Calculated properties

With r²SCAN, we obtain for BaRuAs2O8 in P-3 a calculated energy band gap of 0.41 eV.

Calculations on TaW in P4/nmm with r²SCAN yield a CIE L* of 78, an a* coordinate in CIELAB color space of 1, a CIELAB b* (+ yellow, − blue) of 2 and a colour coordinate C* (CIELAB) of 2.